Formula & Space group & Method & Remark & Result \\
\hline
triclinic AuPtF6 & P-1 & DFT-r2SCAN & - & C45 4.0 GPa; C46 6.1 GPa; C56 8.3 GPa \\
Sc2Rh3Sn & P-3m1 & DFT-r2SCAN & elastically unstable & C11 237 GPa; C12 137 GPa; C13 117 GPa; C33 259 GPa; C44 13.4 GPa; C14 -39.4 GPa \\
C8H6BrNS2 & P21 & r2SCAN+rVV10 & - & C11 19.3 GPa; C12 7.4 GPa; C13 12.2 GPa; C22 17.4 GPa; C23 5.6 GPa; C33 33.1 GPa \\
monoclinic HfSeS & P21/m & r2SCAN+rVV10 & - & C44 10.2 GPa; C55 9.9 GPa; C66 55.1 GPa; C15 2.7 GPa; C25 -2.6 GPa; C35 0.9 GPa \\
KMgIrH6 & P312 & DFT-r2SCAN & - & C11 84.1 GPa; C12 34.0 GPa; C13 13.6 GPa; C33 43.5 GPa; C44 10.0 GPa; C15 -4.6 GPa \\
Na2In2GeS6 & Cc & r2SCAN+rVV10 & - & C44 8.8 GPa; C55 15.1 GPa; C66 15.1 GPa; C15 -2.4 GPa; C25 -1.3 GPa; C35 -3.7 GPa \\
monoclinic Ni5O12As2 & C2 & r2SCAN+U & - & C44 79.1 GPa; C55 52.4 GPa; C66 38.5 GPa; C15 -3.5 GPa; C25 1.1 GPa; C35 -23.4 GPa \\
orthorhombic ZnPtCa2 & Amm2 & DFT-r2SCAN & - & C44 25.0 GPa; C55 25.0 GPa; C66 25.8 GPa \\
monoclinic Ag5OF5 & C2/m & DFT-r2SCAN & - & C44 2.4 GPa; C55 16.6 GPa; C66 2.1 GPa; C15 -10.5 GPa; C25 1.4 GPa; C35 0.8 GPa \\
Ti3Mn8In & Cm & DFT-r2SCAN & - & C46 -0.7 GPa \\
hexagonal Au5Ca3 & P-62m & DFT-r2SCAN & - & C11 112 GPa; C12 60.7 GPa; C13 50.7 GPa; C33 78.8 GPa; C44 31.1 GPa \\
tetragonal ZnHg3Te4 & I-42m & r2SCAN+rVV10 & - & C11 57.3 GPa; C12 39.0 GPa; C13 39.2 GPa; C33 57.1 GPa; C44 22.2 GPa; C66 22.7 GPa \\
rhombohedral TaCaN2 & R-3m & DFT-r2SCAN & - & C11 438 GPa; C12 100 GPa; C13 111 GPa; C33 411 GPa; C44 154 GPa; C14 23.5 GPa \\
tetragonal Ag2CuY3 & P4/mmm & DFT-r2SCAN & - & C11 112 GPa; C12 51.6 GPa; C13 55.2 GPa; C33 110 GPa; C44 35.1 GPa; C66 33.8 GPa \\
monoclinic La4As2PTe & P2/m & r2SCAN+rVV10 & - & C11 124 GPa; C12 37.2 GPa; C13 52.6 GPa; C22 124 GPa; C23 52.0 GPa; C33 109 GPa \\
cubic IrMoTaZr & F-43m & DFT-r2SCAN & - & C11 433 GPa; C12 128 GPa; C44 86.6 GPa \\
triclinic C6H5K2NaO7 (sodium dipotassium citrate) & P-1 & r2SCAN+rVV10 & - & C44 10.4 GPa; C55 9.8 GPa; C66 20.2 GPa; C14 1.0 GPa; C15 -0.8 GPa; C16 1.2 GPa \\
monoclinic Sr3UO14Te4 & C2/c & DFT-r2SCAN & - & C44 25.6 GPa; C55 17.2 GPa; C66 27.7 GPa; C15 -12.7 GPa; C25 -4.5 GPa; C35 -6.3 GPa \\
Ba2PdIn2 & C2/m & DFT-r2SCAN & - & C46 0.4 GPa \\
monoclinic Ga2Cu2Pd & C2/m & DFT-r2SCAN & - & C44 84.0 GPa; C55 48.7 GPa; C66 77.9 GPa; C15 1.8 GPa; C25 10.4 GPa; C35 -24.4 GPa \\
monoclinic SrTeO3 (strontium tellurite) & C2 & DFT-r2SCAN & - & C44 18.9 GPa; C55 15.9 GPa; C66 21.1 GPa; C15 2.1 GPa; C25 -2.1 GPa; C35 3.2 GPa \\
δ-aluminum hydroxide & - & DFT-r2SCAN & - & C44 79.9 GPa; C55 83.6 GPa; C66 110 GPa \\
orthorhombic Ga5CuTi6 & Cmmm & DFT-r2SCAN & - & C11 186 GPa; C12 83.5 GPa; C13 101 GPa; C22 188 GPa; C23 105 GPa; C33 173 GPa \\
YCrO4F & C2/m & DFT-r2SCAN & - & C44 16.5 GPa; C55 41.1 GPa; C66 9.5 GPa; C15 12.2 GPa; C25 -5.6 GPa; C35 7.1 GPa \\